Calculated properties

Calculations on an O atom (bonded to 2 Ga and 1 Zn at 1.84 to 2.04 Å) in a-InGaZnO4 cooled at a rate of 3 × 10¹² K/s (sample 4, generated by quenching, no defect introduced) with HSE06 on r²SCAN geometries (remark: such values missed their lab check; a learned potential made the glass) yield a ¹⁷O C_Q of 5.35 MHz. With r2SCAN meta-GGA, we obtain for an O atom (bonded to 1 In and 2 Zn; to 1 In and 3 Zn without the defect; 2.75 Å from the defect) at interstitial H (charge -1; as H on metal; nearest metals Zn at 1.6 Å, In at 1.9 Å, Zn at 2.4 Å, Zn at 2.7 Å and In at 2.8 Å) in amorphous InZnO_x (In/Zn = 1/1) (remark: such values missed their lab check; a learned potential made the glass; usually not the lowest form at this charge) a ¹⁷O C_Q of -3.90 MHz and an electric-field-gradient (EFG) asymmetry η of 0.82. Calculations on an O atom (bonded to 1 In, 1 Ga and 1 Zn at 1.83 to 2.07 Å) in amorphous mixed oxide of indium, gallium and zinc in the atomic proportions 1:1:2 (sample 5, generated by quenching, no defect introduced) with r2SCAN meta-GGA (remark: such values missed their lab check; a learned potential made the glass) yield a ¹⁷O C_Q of 5.70 MHz and an electric-field-gradient (EFG) asymmetry η of 0.42. Calculations on an O atom (bonded to 1 Ga and 3 Zn at 1.84 to 2.49 Å) in amorphous mixed oxide of indium, gallium and zinc in the atomic proportions 2:1:1 (sample 3, generated by quenching, no defect introduced) with r2SCAN meta-GGA (remark: such values missed their lab check; a learned potential made the glass) yield a ¹⁷O C_Q of 4.35 MHz and an electric-field-gradient (EFG) asymmetry η of 0.54. Calculations on an O atom (bonded to 3 Ga; 3.95 Å from the defect) (the higher in coupling of 2 such) at an O vacancy holding one H (charge +1; as H on metal; the missing O was bonded to 4 Ga; nearest metals Ga at 1.8 Å, Ga at 2.1 Å, Ga at 2.2 Å, Ga at 2.3 Å and Ga at 3.4 Å) in Ga2O3 (amorphous) with HSE06 on r²SCAN geometries (remark: such values missed their lab check; a learned potential made the glass) yield a ¹⁷O C_Q of 6.25 MHz. With LAK on r²SCAN geometries, we obtain for an O atom (bonded to 3 In; 3.06 Å from the defect) at interstitial H (charge +1; as a hydroxyl; nearest metals In at 2.5 Å, In at 2.7 Å, Zn at 2.7 Å, In at 2.9 Å and In at 3.1 Å) in amorphous In-Ga-Zn oxide (In:Ga:Zn = 10:1:1) (remark: such values missed their lab check; a learned potential made the glass) a ¹⁷O C_Q of 3.64 MHz. With r2SCAN meta-GGA, we obtain for an O atom (bonded to 3 Zn; 3.54 Å from the defect) at interstitial H (charge +1; as a hydroxyl; nearest metals Ga at 2.3 Å, Zn at 2.6 Å, Ga at 2.7 Å, Zn at 2.9 Å and Zn at 3.1 Å) in amorphous GaZnO_x (Ga/Zn = 1/5) (remark: such values missed their lab check; a learned potential made the glass) a ¹⁷O C_Q of 4.23 MHz and an electric-field-gradient (EFG) asymmetry η of 0.67. Calculations on an O atom (neighbours Ga at 1.86 Å (which has 4 O), Ga at 1.94 Å (6 O), Zn at 1.98 Å (4 O), In at 2.40 Å (6 O); 3.49 Å from the defect) at interstitial H (charge -1; as H on metal; nearest metals Zn at 1.7 Å, In at 2.0 Å, Ga at 2.5 Å, Zn at 3.0 Å and In at 3.1 Å) in amorphous mixed oxide of indium, gallium and zinc in the atomic proportions 4:2:3 with r2SCAN meta-GGA (remark: such values missed their lab check; a learned potential made the glass; usually not the lowest form at this charge; includes a lasting rearrangement of the glass) yield a ¹⁷O C_Q of -2.36 MHz and an electric-field-gradient (EFG) asymmetry η of 0.77. Calculations on an O atom (bonded to 2 In and 2 Zn at 1.99 to 2.30 Å) in amorphous InZnO_x (In/Zn = 1/3) (sample 4, generated by quenching, no defect introduced) with HSE06 on r²SCAN geometries (remark: such values missed their lab check; a learned potential made the glass) yield a ¹⁷O C_Q of 1.93 MHz. With r2SCAN meta-GGA, we obtain for an O atom (bonded to 3 In and 1 Ga; 3.28 Å from the defect) at an O vacancy holding two H (charge 0; as two H on metals; the missing O was bonded to 1 In, 1 Ga and 2 Zn; nearest metals Zn at 2.0 Å, Zn at 2.0 Å, Ga at 2.5 Å, In at 2.8 Å and Zn at 3.1 Å) in amorphous mixed oxide of indium, gallium and zinc in the atomic proportions 2:1:2 (remark: such values missed their lab check; a learned potential made the glass; includes a lasting rearrangement of the glass) a ¹⁷O C_Q of 3.24 MHz and an electric-field-gradient (EFG) asymmetry η of 0.80. Calculations on an O atom (bonded to 3 In and 1 Zn; 3.60 Å from the defect) at an O vacancy (charge +2; the missing O was bonded to 4 In; nearest metals In at 2.4 Å, In at 2.4 Å, In at 2.5 Å, In at 2.7 Å and Zn at 3.0 Å) in amorphous In-Zn oxide (In:Zn = 1:2) with LAK on r²SCAN geometries (remark: such values missed their lab check; a learned potential made the glass; the structure isn't a minimum in HSE06) yield a ¹⁷O C_Q of 2.67 MHz. With HSE06 on r²SCAN geometries, we obtain for an O atom (bonded to 2 In and 2 Zn; 3.46 Å from the defect) at interstitial H (charge -1; as H on metal; nearest metals Zn at 1.5 Å, Ga at 2.1 Å, In at 3.3 Å, Zn at 3.4 Å and Ga at 3.5 Å) in amorphous mixed oxide of indium, gallium and zinc in the atomic proportions 1:2:1 (remark: such values missed their lab check; a learned potential made the glass; usually not the lowest form at this charge; includes a lasting rearrangement of the glass; the sign means little, as η is near 1) a ¹⁷O C_Q of 2.66 MHz. With LAK on r²SCAN geometries, we obtain for an O atom (bonded to 3 In; 3.93 Å from the defect) at interstitial H (charge -1; as H on metal; nearest metals Ga at 1.8 Å, In at 1.9 Å, Ga at 2.8 Å, In at 3.1 Å and In at 3.3 Å) in amorphous mixed oxide of indium, gallium and zinc in the atomic proportions 2:2:1 (remark: such values missed their lab check; a learned potential made the glass; usually not the lowest form at this charge) a ¹⁷O C_Q of 4.77 MHz. Calculations on an O atom (bonded to 3 In and 1 Ga; 3.60 Å from the defect) at an O vacancy (charge 0; the missing O was bonded to 2 In and 1 Ga; nearest metals In at 1.8 Å, In at 2.3 Å, Ga at 3.0 Å, Ga at 3.1 Å and Ga at 3.3 Å) in amorphous InGaO_x (In/Ga = 1/1) with r2SCAN meta-GGA (remark: such values missed their lab check; a learned potential made the glass) yield a ¹⁷O C_Q of 3.22 MHz and an electric-field-gradient (EFG) asymmetry η of 0.19. Calculations on an O atom (bonded to 2 Ga and 1 Zn; 3.83 Å from the defect) at an O vacancy holding one H (charge -1; as H on metal; the missing O was bonded to 1 Ga and 3 Zn; nearest metals Ga at 1.6 Å, Zn at 1.6 Å, Ga at 2.0 Å, Ga at 3.2 Å and Ga at 3.3 Å) in amorphous In-Ga-Zn oxide (In:Ga:Zn = 1:3:2) with LAK on r²SCAN geometries (remark: such values missed their lab check; a learned potential made the glass; it may ionize in a larger cell; metals trap two of the electrons, and in HSE06 such forms are almost never as stable as charge +1) yield a ¹⁷O C_Q of 4.47 MHz. Calculations on an O atom (neighbours Ga at 1.82 Å (which has 4 O), Ga at 1.88 Å (3 O), Zn at 1.94 Å (4 O); 2.79 Å from the defect) at an O vacancy holding one H (charge +1; as H on metal; the missing O was bonded to 2 Ga and 2 Zn; nearest metals Ga at 1.8 Å, Ga at 2.3 Å, Zn at 2.3 Å, Zn at 2.5 Å and Zn at 3.2 Å) in amorphous In-Ga-Zn oxide (In:Ga:Zn = 1:3:6) with r2SCAN meta-GGA (remark: such values missed their lab check; a learned potential made the glass) yield a ¹⁷O C_Q of 5.22 MHz and an electric-field-gradient (EFG) asymmetry η of 0.62. Calculations on an O atom (neighbours Ga at 1.83 Å (which has 4 O), Ga at 1.86 Å (3 O), In at 2.21 Å (6 O); 2.3 Å from the defect) at an O vacancy (charge 0; the missing O was bonded to 3 Ga; nearest metals Ga at 1.6 Å, Ga at 1.7 Å, Ga at 2.4 Å, Ga at 2.8 Å and Ga at 3.2 Å) in amorphous mixed oxide of indium, gallium and zinc in the atomic proportions 1:4:1 with r2SCAN meta-GGA (remark: such values missed their lab check; a learned potential made the glass) yield a ¹⁷O C_Q of 7.12 MHz and an electric-field-gradient (EFG) asymmetry η of 0.27.